Relaxed structures from a DFT study of these cases:
- the reaction Zr(dmae)* + F* + Hdmae(g) → Zr(dmae)2* + HF(g) (dmae = 2-dimethylaminoethoxide) at a top Zr atom (originally bonded to 6 F; already out on the surface, 6.4 Å from its lattice site) on fluorinated monoclinic ZrO2(-111), with 18.0 F per nm²
- the reaction Zr(dmae)2* + 2 F* → Zr vacancy + ZrF2(dmae)2(g) (dmae = 2-dimethylaminoethoxide) at a top Zr atom (originally bonded to 6 F; already out on the surface, 6.4 Å from its lattice site) on fluorinated monoclinic ZrO2(-111), with 18.0 F per nm²
- the reaction Zr* + 4 F* → Zr vacancy + ZrF4(g) at a top Zr atom (originally bonded to 6 F; already out on the surface, 6.4 Å from its lattice site) on fluorinated monoclinic ZrO2(-111), with 18.0 F per nm²
- the reaction Zr* + 4 F* + 2 Hdmae(g) → Zr vacancy + ZrF2(dmae)2(g) + 2 HF(g) (dmae = 2-dimethylaminoethoxide) at a top Zr atom (originally bonded to 6 F; already out on the surface, 6.4 Å from its lattice site) on fluorinated monoclinic ZrO2(-111), with 18.0 F per nm²
- a top Zr atom (originally bonded to 6 F; already out on the surface, 6.4 Å from its lattice site) carrying 1 dmae (the surface has 1 F fewer; dmae = 2-dimethylaminoethoxide) on fluorinated monoclinic ZrO2(-111), with 18.0 F per nm²
- a top Zr atom (originally bonded to 6 F; already out on the surface, 6.4 Å from its lattice site) carrying 2 dmae (the surface has 2 F fewer; dmae = 2-dimethylaminoethoxide) on fluorinated monoclinic ZrO2(-111), with 18.0 F per nm²

They can include metastable forms and reference structures, such as a clean host or a free molecule. Learned potentials proposed many of the starting structures, and made any amorphous part.

A slab (C8F46H20N2O50Zr36), relaxed in r2SCAN+rVV10 with the first 48 atoms held:
162
Lattice="11.9703 0 0 -4.9808 11.1149 0 0 0 30" pbc="T T F"
F 9.416 1.998 6.005
F 3.769 5.708 6.004
F -1.879 9.416 6
F 6.556 1.361 6.582
F 0.907 5.067 6.582
F 7.224 8.771 6.582
F 2.499 2.951 6.812
F 8.819 6.657 6.812
F 3.168 10.36 6.813
F -0.054 2.424 6.918
F 6.268 6.127 6.92
F 0.618 9.832 6.919
F 1.662 0.015 7.116
F 7.983 3.722 7.116
F 2.332 7.427 7.116
F 10.669 0.321 7.457
F 5.018 4.027 7.457
F -0.633 7.733 7.457
Zr 9.733 2.516 7.792
Zr 4.082 6.221 7.793
Zr -1.568 9.925 7.79
O 4.276 0.652 7.855
O -1.375 4.358 7.854
O 4.945 8.062 7.856
Zr 6.382 0.217 8.083
Zr 0.73 3.923 8.081
Zr 7.05 7.628 8.082
Zr 3.832 2.529 8.253
Zr -1.818 6.235 8.253
Zr 4.502 9.94 8.254
F 8.421 0.907 8.529
F 2.77 4.612 8.528
F -2.88 8.319 8.529
Zr 0.496 0.382 8.725
Zr 6.815 4.087 8.724
Zr 1.165 7.793 8.724
F 1.828 2.098 8.913
F 8.149 5.802 8.914
F 2.499 9.507 8.915
O 5.924 2.207 8.965
O 0.273 5.912 8.964
O 6.593 9.617 8.966
O -0.662 2.122 9.224
O 5.658 5.827 9.225
O 0.008 9.533 9.225
O 8.57 3.279 9.473
O 2.92 6.984 9.473
O -2.73 10.69 9.473
O 3.848 2.959 10.203
O -1.803 6.659 10.195
O 4.52 10.383 10.194
O 6.658 0.243 10.52
O 1.005 3.938 10.527
O 7.327 7.649 10.523
O 0.224 0.297 10.842
O 6.544 3.998 10.84
O 0.895 7.696 10.836
Zr 5.567 2.026 11.129
Zr -0.104 5.729 11.136
Zr 6.214 9.435 11.13
O 4.257 0.468 11.317
O -1.392 4.16 11.337
O 4.915 7.864 11.276
Zr 0.386 9.771 11.32
Zr -0.274 2.362 11.379
Zr 6.037 6.066 11.35
Zr 2.967 7.241 11.519
Zr -2.697 10.98 11.536
O 9.738 1.735 11.597
Zr 8.615 3.546 11.552
O 4.069 5.429 11.587
O -1.586 9.16 11.558
Zr -2.867 7.584 11.741
Zr 8.433 0.172 11.757
Zr 2.764 3.843 11.761
O 8.102 5.606 12.049
O 2.451 9.306 12.027
O 1.769 1.908 12.075
O 7.333 1.977 12.368
O 1.668 5.65 12.378
O -3.988 9.384 12.368
O 4.476 2.929 12.686
O -1.157 6.665 12.664
O 5.131 10.31 12.676
O 6.083 6.397 13.413
O 0.427 10.009 13.388
O -0.229 2.66 13.492
O 2.647 0.041 13.646
O 3.344 7.463 13.625
O 8.97 3.778 13.686
O -3.249 7.423 13.883
O 3.063 11.1 13.894
F 0.103 0.103 14
O 2.42 3.676 13.958
F 6.462 3.861 13.959
F 0.842 7.501 14.049
Zr 2.196 9.208 14.137
Zr 7.836 5.522 14.166
F 5.608 1.308 14.324
Zr 1.452 1.786 14.287
F -0.133 5.109 14.432
F 6.221 8.785 14.466
Zr 4.478 3.376 14.631
Zr 2.025 5.707 14.632
Zr -3.656 9.437 14.635
Zr -1.191 7.129 14.659
Zr 5.094 10.821 14.658
Zr 7.642 2.069 14.763
O 9.695 1.607 14.987
O 4.083 5.277 15.015
O -1.625 9.045 14.988
Zr -0.686 10.824 15.007
Zr 4.915 7.137 15.11
Zr -1.388 3.443 15.217
F 3.387 1.781 15.374
F -2.411 5.676 15.434
F 3.944 9.26 15.422
F 1.06 9.679 15.738
F 6.675 5.986 15.773
F -3.212 11.062 15.846
F 2.673 7.234 15.89
O 0.437 2.351 15.956
O 8.381 3.587 16.034
F 5.82 2.944 16.07
F 7.429 0.84 16.229
F 1.595 4.847 16.245
F 8.058 8.44 16.248
F -0.17 6.972 16.283
F 6.127 10.58 16.285
F -1.072 4.257 16.92
F -0.608 11.09 16.894
F 5.113 7.519 16.955
C 0.595 2.093 17.398
C 8.078 3.943 17.415
H 7.102 4.424 17.417
H 2.528 1.117 17.541
H 0.062 1.159 17.583
H 8.829 4.676 17.709
H 0.068 2.903 17.883
C 1.987 1.946 17.983
H 4.593 1.912 18.046
H 7.334 2.031 18.005
N 2.864 3.114 17.997
H 8.614 0.195 18.191
C 8.047 2.768 18.364
H 1.318 4.494 18.423
N 9.345 2.127 18.555
C 4.139 2.73 18.6
H 4.814 3.587 18.591
H 2.946 5.071 18.738
C 2.294 4.199 18.795
C 9.189 0.729 18.945
H 10.171 0.261 19.028
H 1.766 1.632 19.027
H 7.648 3.152 19.322
H -1.671 3.864 19.26
H 4.008 2.408 19.649
C 10.108 2.838 19.572
H -0.903 2.343 19.732
H 8.674 0.622 19.916
H 2.202 3.898 19.853
H 9.574 2.856 20.537

A slab (C8F46H20N2O50Zr36), relaxed in r2SCAN+rVV10 with the first 48 atoms held:
162
Lattice="11.9703 0 0 -4.9808 11.1149 0 0 0 30" pbc="T T F"
F 9.416 1.998 6.005
F 3.769 5.708 6.004
F -1.879 9.416 6
F 6.556 1.361 6.582
F 0.907 5.067 6.582
F 7.224 8.771 6.582
F 2.499 2.951 6.812
F 8.819 6.657 6.812
F 3.168 10.36 6.813
F -0.054 2.424 6.918
F 6.268 6.127 6.92
F 0.618 9.832 6.919
F 1.662 0.015 7.116
F 7.983 3.722 7.116
F 2.332 7.427 7.116
F 10.669 0.321 7.457
F 5.018 4.027 7.457
F -0.633 7.733 7.457
Zr 9.733 2.516 7.792
Zr 4.082 6.221 7.793
Zr -1.568 9.925 7.79
O 4.276 0.652 7.855
O -1.375 4.358 7.854
O 4.945 8.062 7.856
Zr 6.382 0.217 8.083
Zr 0.73 3.923 8.081
Zr 7.05 7.628 8.082
Zr 3.832 2.529 8.253
Zr -1.818 6.235 8.253
Zr 4.502 9.94 8.254
F 8.421 0.907 8.529
F 2.77 4.612 8.528
F -2.88 8.319 8.529
Zr 0.496 0.382 8.725
Zr 6.815 4.087 8.724
Zr 1.165 7.793 8.724
F 1.828 2.098 8.913
F 8.149 5.802 8.914
F 2.499 9.507 8.915
O 5.924 2.207 8.965
O 0.273 5.912 8.964
O 6.593 9.617 8.966
O -0.662 2.122 9.224
O 5.658 5.827 9.225
O 0.008 9.533 9.225
O 8.57 3.279 9.473
O 2.92 6.984 9.473
O -2.73 10.69 9.473
O 3.848 2.961 10.204
O -1.803 6.659 10.196
O 4.521 10.385 10.192
O 6.658 0.24 10.518
O 1.003 3.94 10.53
O 7.329 7.647 10.523
O 0.224 0.297 10.841
O 6.546 3.999 10.839
O 0.895 7.697 10.837
Zr 5.565 2.026 11.133
Zr -0.105 5.73 11.14
Zr 6.218 9.433 11.125
O 4.258 0.468 11.311
O -1.396 4.161 11.348
Zr 6.036 6.065 11.343
O 4.916 7.865 11.271
Zr 0.387 9.772 11.324
Zr -0.269 2.363 11.377
Zr 8.612 3.539 11.55
Zr 2.967 7.243 11.518
Zr -2.695 10.984 11.537
O 9.739 1.735 11.603
O 4.069 5.43 11.583
O -1.582 9.161 11.563
Zr -2.861 7.586 11.743
Zr 8.429 0.17 11.755
Zr 2.769 3.841 11.768
O 2.451 9.308 12.034
O 1.772 1.909 12.071
O 8.105 5.603 12.051
O 7.331 1.972 12.359
O 1.669 5.653 12.377
O -3.983 9.384 12.364
O 4.487 2.927 12.695
O -1.161 6.663 12.669
O 5.132 10.308 12.666
O 6.072 6.387 13.402
O 0.435 10.03 13.393
O -0.213 2.679 13.483
O 2.656 0.052 13.644
O 3.342 7.463 13.621
O 8.934 3.76 13.709
O -3.253 7.425 13.889
O 3.07 11.102 13.905
F 0.115 0.111 13.976
O 2.424 3.679 13.961
F 6.469 3.854 13.999
F 0.828 7.513 14.05
Zr 2.191 9.209 14.149
Zr 7.824 5.537 14.155
Zr 1.462 1.79 14.296
F 5.622 1.323 14.379
F -0.11 5.119 14.424
F 6.228 8.769 14.434
Zr 2.027 5.716 14.628
Zr -3.654 9.445 14.63
Zr 5.11 10.807 14.639
Zr 4.484 3.384 14.653
Zr -1.198 7.126 14.673
Zr 7.674 2.056 14.769
O 9.743 1.592 14.972
O 4.079 5.29 15.02
O -1.622 9.048 14.979
Zr -0.689 10.832 15.022
Zr 4.911 7.144 15.099
Zr -1.38 3.456 15.168
F 3.384 1.79 15.389
F -2.389 5.611 15.378
F 3.957 9.256 15.414
F 1.063 9.702 15.747
F 6.676 6.02 15.76
F -3.191 11.061 15.841
F 2.639 7.269 15.873
O 0.426 2.31 15.959
F 5.772 3.001 16.128
O 8.432 3.483 16.107
F 1.61 4.862 16.247
F 8.06 8.45 16.24
F 6.175 10.528 16.244
F 7.481 0.874 16.275
F -0.186 6.969 16.297
F -1.044 4.19 16.895
F -0.623 11.091 16.907
F 5.076 7.502 16.955
C 0.527 1.985 17.393
H 0.053 1.011 17.51
H 2.49 1.09 17.578
C 8.269 3.325 17.552
H 7.571 2.508 17.722
H 6.814 4.87 17.753
H -0.062 2.739 17.904
C 1.907 1.891 18.019
H 9.238 3.033 17.959
H 4.508 1.966 18.11
N 2.731 3.092 18.052
H 7.076 7.087 18.108
C 7.726 4.55 18.258
H 1.13 4.418 18.422
N 8.622 5.687 18.362
C 4.016 2.763 18.664
H 4.656 3.647 18.659
C 2.1 4.153 18.832
H 2.725 5.046 18.801
C 7.878 6.859 18.805
H -3.422 7.718 18.849
H -1.71 4.542 19.029
H 1.674 1.558 19.054
H 7.418 4.192 19.264
C -2.267 5.434 19.303
H -1.571 6.273 19.289
H 3.893 2.433 19.711
H 7.442 6.709 19.81
H 1.978 3.846 19.885
H 9.322 5.31 20.334

A slab (C8F46H20N2O50Zr36), relaxed in r2SCAN+rVV10 with the first 48 atoms held:
162
Lattice="11.9703 0 0 -4.9808 11.1149 0 0 0 30" pbc="T T F"
F 9.416 1.998 6.005
F 3.769 5.708 6.004
F -1.879 9.416 6
F 6.556 1.361 6.582
F 0.907 5.067 6.582
F 7.224 8.771 6.582
F 2.499 2.951 6.812
F 8.819 6.657 6.812
F 3.168 10.36 6.813
F -0.054 2.424 6.918
F 6.268 6.127 6.92
F 0.618 9.832 6.919
F 1.662 0.015 7.116
F 7.983 3.722 7.116
F 2.332 7.427 7.116
F 10.669 0.321 7.457
F 5.018 4.027 7.457
F -0.633 7.733 7.457
Zr 9.733 2.516 7.792
Zr 4.082 6.221 7.793
Zr -1.568 9.925 7.79
O 4.276 0.652 7.855
O -1.375 4.358 7.854
O 4.945 8.062 7.856
Zr 6.382 0.217 8.083
Zr 0.73 3.923 8.081
Zr 7.05 7.628 8.082
Zr 3.832 2.529 8.253
Zr -1.818 6.235 8.253
Zr 4.502 9.94 8.254
F 8.421 0.907 8.529
F 2.77 4.612 8.528
F -2.88 8.319 8.529
Zr 0.496 0.382 8.725
Zr 6.815 4.087 8.724
Zr 1.165 7.793 8.724
F 1.828 2.098 8.913
F 8.149 5.802 8.914
F 2.499 9.507 8.915
O 5.924 2.207 8.965
O 0.273 5.912 8.964
O 6.593 9.617 8.966
O -0.662 2.122 9.224
O 5.658 5.827 9.225
O 0.008 9.533 9.225
O 8.57 3.279 9.473
O 2.92 6.984 9.473
O -2.73 10.69 9.473
O 3.844 2.956 10.206
O -1.786 6.668 10.188
O 4.519 10.375 10.207
O 6.656 0.248 10.534
O 1.011 3.947 10.532
O 7.321 7.654 10.504
O 0.218 0.292 10.838
O 6.546 3.987 10.839
O 0.895 7.698 10.841
Zr -0.078 5.72 11.125
Zr 6.219 9.434 11.137
Zr 5.535 2.035 11.152
O 4.243 0.468 11.327
O -1.404 4.164 11.302
Zr 6.028 6.063 11.313
O 4.923 7.871 11.303
Zr -0.281 2.365 11.356
Zr 0.392 9.782 11.359
Zr 8.617 3.538 11.529
O 4.057 5.447 11.527
Zr 2.955 7.25 11.536
Zr -2.696 10.968 11.544
O 9.719 1.729 11.586
O -1.564 9.154 11.586
Zr -2.865 7.582 11.71
Zr 8.425 0.151 11.765
Zr 2.793 3.873 11.782
O 1.773 1.906 12.042
O 8.102 5.608 12.003
O 2.448 9.314 12.044
O -3.962 9.365 12.338
O 7.306 1.958 12.402
O 1.678 5.668 12.396
O 4.504 2.975 12.711
O -1.173 6.617 12.656
O 5.122 10.307 12.717
O -0.253 2.696 13.433
O 6.028 6.238 13.377
O 0.486 10.14 13.423
O 3.35 7.505 13.632
O 2.617 0.057 13.697
O 8.896 3.748 13.659
F 0.152 0.141 13.777
O -3.247 7.388 13.83
O 2.375 3.696 13.932
F 0.826 7.557 13.922
O 3.094 11.086 13.935
Zr 7.804 5.518 14.098
Zr 1.443 1.828 14.172
Zr 2.199 9.229 14.179
F 6.465 3.772 14.312
F 6.27 8.618 14.303
F -0.102 5.025 14.357
F 5.494 1.416 14.502
Zr 7.707 1.985 14.622
Zr -1.18 7.05 14.603
Zr -3.593 9.385 14.637
Zr 4.385 3.388 14.748
Zr 1.937 5.744 14.74
Zr 5.252 10.803 14.681
O -1.492 8.954 14.849
O 9.72 1.55 14.915
O 3.997 5.33 14.977
Zr 4.92 7.116 15.061
Zr -0.707 10.827 15.142
Zr -1.382 3.433 15.212
F -2.406 5.557 15.346
F 4.065 9.276 15.433
F 3.176 1.839 15.475
F 6.71 6.021 15.736
O 0.202 1.988 15.836
F 1.039 9.626 15.791
F 6.849 10.268 15.847
F 2.631 7.324 15.887
F 8.497 3.371 16.031
F -2.712 10.697 16.045
F 0.178 6.705 16.051
F 7.253 1.05 16.225
F 8.29 8.21 16.169
F 1.804 4.603 16.287
F 5.22 3.243 16.471
F 4.595 0.194 16.948
O -0.948 4.148 16.91
F 5.079 7.451 16.933
C 0.361 1.652 17.242
H 1.033 0.799 17.303
N 10.338 0.102 17.711
H 0.848 2.506 17.713
H 10.306 2.179 17.759
H 8.446 1.001 17.978
C 11.019 1.38 17.966
H 7.137 10.095 18.034
H 0.047 5.492 18.065
H 5.638 9.173 18.142
H 3.487 10.357 18.142
C -0.689 4.694 18.18
H 7.633 7.417 18.214
H -2.196 8.445 18.168
H 7.484 5.664 18.312
N -2.518 6.384 18.263
H -0.723 7.484 18.342
C 9.017 0.16 18.356
C 6.104 10.129 18.369
C 8.058 6.523 18.663
C -1.765 7.567 18.653
H -0.237 3.921 18.813
H 9.265 4.383 18.771
C -1.959 5.178 18.85
H 11.253 1.453 19.044
H 9.122 0.256 19.447
H 6.094 10.283 19.458
H -1.787 7.73 19.746
H 7.951 6.591 19.762
H -1.745 5.316 19.929

A slab (C8F46H20N2O50Zr36), relaxed in r2SCAN+rVV10 with the first 48 atoms held:
162
Lattice="11.9703 0 0 -4.9808 11.1149 0 0 0 30" pbc="T T F"
F 9.416 1.998 6.005
F 3.769 5.708 6.004
F -1.879 9.416 6
F 6.556 1.361 6.582
F 0.907 5.067 6.582
F 7.224 8.771 6.582
F 2.499 2.951 6.812
F 8.819 6.657 6.812
F 3.168 10.36 6.813
F -0.054 2.424 6.918
F 6.268 6.127 6.92
F 0.618 9.832 6.919
F 1.662 0.015 7.116
F 7.983 3.722 7.116
F 2.332 7.427 7.116
F 10.669 0.321 7.457
F 5.018 4.027 7.457
F -0.633 7.733 7.457
Zr 9.733 2.516 7.792
Zr 4.082 6.221 7.793
Zr -1.568 9.925 7.79
O 4.276 0.652 7.855
O -1.375 4.358 7.854
O 4.945 8.062 7.856
Zr 6.382 0.217 8.083
Zr 0.73 3.923 8.081
Zr 7.05 7.628 8.082
Zr 3.832 2.529 8.253
Zr -1.818 6.235 8.253
Zr 4.502 9.94 8.254
F 8.421 0.907 8.529
F 2.77 4.612 8.528
F -2.88 8.319 8.529
Zr 0.496 0.382 8.725
Zr 6.815 4.087 8.724
Zr 1.165 7.793 8.724
F 1.828 2.098 8.913
F 8.149 5.802 8.914
F 2.499 9.507 8.915
O 5.924 2.207 8.965
O 0.273 5.912 8.964
O 6.593 9.617 8.966
O -0.662 2.122 9.224
O 5.658 5.827 9.225
O 0.008 9.533 9.225
O 8.57 3.279 9.473
O 2.92 6.984 9.473
O -2.73 10.69 9.473
O 3.848 2.96 10.202
O -1.803 6.659 10.197
O 4.521 10.383 10.195
O 6.657 0.237 10.515
O 1.003 3.941 10.527
O 7.327 7.65 10.522
O 0.223 0.295 10.842
O 6.543 3.997 10.839
O 0.895 7.696 10.837
Zr 5.571 2.023 11.128
Zr -0.109 5.731 11.141
Zr 6.218 9.433 11.126
O 4.258 0.468 11.317
O -1.394 4.159 11.347
Zr 6.034 6.066 11.342
O 4.914 7.866 11.278
Zr 0.386 9.771 11.32
Zr -0.272 2.363 11.376
Zr 2.966 7.243 11.518
Zr -2.697 10.979 11.538
O 9.741 1.733 11.598
Zr 8.613 3.536 11.555
O 4.063 5.431 11.579
O -1.586 9.161 11.551
Zr -2.861 7.589 11.745
Zr 8.428 0.174 11.759
Zr 2.766 3.843 11.756
O 8.103 5.604 12.039
O 2.45 9.307 12.03
O 1.771 1.91 12.066
O 7.333 1.97 12.35
O 1.663 5.653 12.382
O -3.986 9.381 12.371
O 4.483 2.929 12.685
O -1.157 6.67 12.673
O 5.134 10.313 12.672
O 6.066 6.375 13.402
O 0.423 10.002 13.391
O -0.219 2.665 13.491
O 2.651 0.049 13.642
O 3.329 7.458 13.63
O 8.961 3.778 13.706
O -3.256 7.416 13.888
O 3.063 11.094 13.903
F 0.119 0.104 13.987
O 2.427 3.676 13.953
F 6.478 3.84 13.979
Zr 7.825 5.531 14.135
F 0.831 7.489 14.113
Zr 2.188 9.21 14.141
F 5.612 1.297 14.338
Zr 1.464 1.787 14.28
F -0.146 5.11 14.44
F 6.219 8.751 14.433
Zr 4.49 3.367 14.631
Zr 2.04 5.7 14.62
Zr 5.106 10.802 14.641
Zr -1.213 7.111 14.686
Zr -3.671 9.432 14.658
Zr 7.641 2.049 14.83
O 9.719 1.585 14.972
O 4.09 5.265 15.015
O -1.634 9.036 14.979
Zr -0.697 10.814 15.018
Zr 4.909 7.129 15.122
Zr -1.383 3.435 15.195
F 3.389 1.786 15.374
F -2.438 5.628 15.443
F 3.951 9.253 15.423
F 1.048 9.661 15.743
F 6.674 5.972 15.758
F 2.709 7.207 15.908
F -3.154 11.035 15.859
O 0.459 2.325 15.96
F 5.835 2.936 16.078
O 8.43 3.449 16.138
F 1.562 4.87 16.234
F 8.066 8.399 16.249
F 6.22 10.514 16.221
F 7.425 0.804 16.271
F -0.258 6.966 16.343
F 4.408 0.01 16.894
F -1.082 4.158 16.941
F 5.144 7.529 16.956
C 0.635 2.024 17.394
H 7.177 4.523 17.356
H 0.191 1.041 17.539
H 2.613 1.157 17.538
C 8.074 3.918 17.478
H 9.974 1.471 17.591
H 8.887 4.571 17.792
H 0.041 2.765 17.917
C 2.033 1.959 17.978
N 2.849 3.167 17.985
H 4.62 2.033 18.051
H 8.731 0.391 18.242
H 7.088 2.115 18.161
H 1.235 4.468 18.404
C 9.474 1.14 18.517
H 4.784 3.73 18.547
C 4.142 2.849 18.587
C 7.765 2.872 18.556
H 2.832 5.132 18.712
C 2.226 4.228 18.776
H 1.825 1.637 19.022
H 10.231 0.662 19.142
H -1.571 3.695 19.233
N 8.843 2.207 19.255
H 7.198 3.442 19.304
H 4.034 2.55 19.645
H 2.152 3.929 19.836
C 9.77 3.103 19.915
H 9.212 3.801 20.544
H 10.429 2.521 20.562

A slab (C8F46H20N2O50Zr36), relaxed in r2SCAN+rVV10 with the first 48 atoms held:
162
Lattice="11.9703 0 0 -4.9808 11.1149 0 0 0 30" pbc="T T F"
F 9.416 1.998 6.005
F 3.769 5.708 6.004
F -1.879 9.416 6
F 6.556 1.361 6.582
F 0.907 5.067 6.582
F 7.224 8.771 6.582
F 2.499 2.951 6.812
F 8.819 6.657 6.812
F 3.168 10.36 6.813
F -0.054 2.424 6.918
F 6.268 6.127 6.92
F 0.618 9.832 6.919
F 1.662 0.015 7.116
F 7.983 3.722 7.116
F 2.332 7.427 7.116
F 10.669 0.321 7.457
F 5.018 4.027 7.457
F -0.633 7.733 7.457
Zr 9.733 2.516 7.792
Zr 4.082 6.221 7.793
Zr -1.568 9.925 7.79
O 4.276 0.652 7.855
O -1.375 4.358 7.854
O 4.945 8.062 7.856
Zr 6.382 0.217 8.083
Zr 0.73 3.923 8.081
Zr 7.05 7.628 8.082
Zr 3.832 2.529 8.253
Zr -1.818 6.235 8.253
Zr 4.502 9.94 8.254
F 8.421 0.907 8.529
F 2.77 4.612 8.528
F -2.88 8.319 8.529
Zr 0.496 0.382 8.725
Zr 6.815 4.087 8.724
Zr 1.165 7.793 8.724
F 1.828 2.098 8.913
F 8.149 5.802 8.914
F 2.499 9.507 8.915
O 5.924 2.207 8.965
O 0.273 5.912 8.964
O 6.593 9.617 8.966
O -0.662 2.122 9.224
O 5.658 5.827 9.225
O 0.008 9.533 9.225
O 8.57 3.279 9.473
O 2.92 6.984 9.473
O -2.73 10.69 9.473
O 3.852 2.978 10.198
O -1.812 6.657 10.209
O 4.537 10.392 10.199
O 6.678 0.245 10.539
O 1.001 3.948 10.529
O 7.346 7.635 10.583
O 0.228 0.304 10.833
O 6.552 4.005 10.825
O 0.898 7.709 10.834
O 4.237 0.467 11.237
Zr 5.547 2.026 11.153
Zr -0.13 5.746 11.155
Zr 6.235 9.441 11.171
Zr -0.257 2.365 11.285
O -1.405 4.145 11.331
O 4.911 7.87 11.265
Zr 0.385 9.793 11.332
Zr 6.049 6.07 11.356
Zr 8.61 3.54 11.493
Zr 2.977 7.257 11.491
O 9.756 1.748 11.617
O 4.08 5.446 11.621
O -1.563 9.157 11.594
Zr -2.69 10.99 11.563
Zr 8.475 0.161 11.765
Zr 2.805 3.823 11.789
Zr -2.832 7.579 11.821
O 2.47 9.301 12.03
O 1.731 1.932 12.086
O 8.109 5.557 12.105
O 1.672 5.684 12.349
O 7.348 1.994 12.357
O -3.962 9.414 12.384
O 4.479 2.877 12.685
O -1.16 6.562 12.72
O 5.177 10.288 12.708
F -0.239 2.703 13.387
O 6.079 6.498 13.401
O 0.502 10.25 13.365
O 2.681 0.098 13.66
F 8.898 3.683 13.697
O 3.256 7.434 13.692
O 8.125 0.032 13.898
O -3.236 7.441 13.924
O 2.448 3.756 13.955
F 0.772 7.615 14.074
Zr 2.159 9.291 14.103
Zr 7.736 5.511 14.187
Zr 1.434 1.775 14.317
O 6.507 3.887 14.261
O 0.185 0.158 14.405
Zr 2.093 5.767 14.452
Zr 7.568 2.022 14.624
Zr -3.515 9.508 14.647
Zr 4.59 3.375 14.738
F 6.284 8.86 14.655
O 5.655 1.475 14.768
Zr -1.245 7.041 14.807
O -1.462 9.036 14.811
Zr 5.235 10.874 14.767
F 0.152 5.322 14.861
F 9.701 1.701 14.986
O 4.088 5.354 15.055
Zr 4.937 7.194 15.088
Zr -0.644 10.946 15.122
F 3.922 9.193 15.326
F 3.278 1.837 15.383
F 9.409 5.526 15.444
F 1.039 9.651 15.732
F 6.738 6.267 15.808
F 0.803 2.549 15.946
F -2.666 10.874 16.047
F 2.256 6.922 16.053
F 7.559 0.691 16.32
F -3.754 8.562 16.31
F 7.661 3.057 16.388
F -0.635 7.16 16.626
F 5.607 10.633 16.624
O 5.021 3.226 16.825
F 4.835 7.437 16.978
O 4.841 0.312 17.083
H 3.722 4.785 17.349
H -1.283 9.753 17.615
H 3.053 9.787 17.562
H 8.117 4.816 17.745
H 5.996 5.53 17.683
C 4.434 4.099 17.813
H 0.976 9.018 17.828
Zr 6.434 1.764 17.879
C -0.579 10.464 18.062
C 5.546 4.902 18.443
H 3.898 3.485 18.539
C 0.614 9.7 18.591
C 3.015 9.993 18.627
C 7.923 4.662 18.801
H -1.112 11.007 18.845
F 8.099 1.792 18.863
H 3.825 10.672 18.883
N 6.604 4.019 18.988
N 1.72 10.617 18.971
H 8.695 4.017 19.213
H 5.153 5.569 19.22
H 3.138 9.048 19.168
F 5.118 1.748 19.3
H 7.94 5.633 19.31
H 0.31 9.091 19.45
C 6.408 3.834 20.44
C 1.699 10.84 20.43
H 5.398 3.494 20.642
H 5.707 0.101 20.734
H 7.446 0.452 20.692
H 7.114 3.089 20.805
H 6.588 4.783 20.958
H 1.907 9.897 20.95
